- AgPt4 (R-3m, no. 166), (10-11)-oriented surface, t_film = 9.5 Å: PET-MAD-S 1.6 (machine-learned potential) surface formation energy 1.75 J m-2
- Zr2ZnN (R-3m), (11-20) surface, 4.9 Å film: PET-OMat-S (machine-learned potential) surface formation energy 1.71 J m-2
- AgMgCl3 (R-3, no. 148), (11-20)-oriented surface, t_film = 13.0 Å: PET-MAD-S 1.6 (machine-learned potential) surface formation energy 0.25 J m-2
- TaNa2CsS4 (I-42m, no. 121), (100)-oriented surface, t_film = 3.6 Å: TM (remark: doubtful: it includes the strain energy of another functional's geometry) surface formation energy 0.31 J m-2
- Pd4SrSi2 (P42/mnm, no. 136), (001)-oriented surface, t_film = 7.5 Å: PET-OMAD-S (machine-learned potential) surface formation energy 1.46 J m-2
- SnPdBa (P213, no. 198), (001)-oriented surface, t_film = 10.6 Å: MS-PBEl (remark: doubtful: it includes the strain energy of another functional's geometry) surface formation energy 0.73 J m-2
- Au3Pd2La3 (Cmcm, no. 63), (110)-oriented surface, t_film = 7.7 Å: WC (remark: doubtful: it includes the strain energy of another functional's geometry) surface formation energy 1.39 J m-2
- Au5Ag4 (I4/mmm), (100) surface, 4.3 Å film: HSE06 (remark: doubtful: it includes the strain energy of another functional's geometry) surface formation energy 1.04 J m-2
- Pb3MgS2Se2 (R-3m, no. 166), (10-10)-oriented surface, t_film = 5.9 Å: AM05 (remark: doubtful: it includes the strain energy of another functional's geometry) surface formation energy 0.47 J m-2
- Fe5Co3PtNi (P4mm), (110) surface, 5.8 Å film: r2SCAN surface formation energy 2.40 J m-2
- Zn2CoSc3 (P4/mmm, no. 123), (110)-oriented surface, t_film = 9.0 Å: SevenNet-0 (machine-learned potential) surface formation energy 1.16 J m-2
- Ta2Ni3 (P4/nmm), (110) surface, 8.9 Å film: HSE06 (remark: doubtful: it includes the strain energy of another functional's geometry) surface formation energy 2.45 J m-2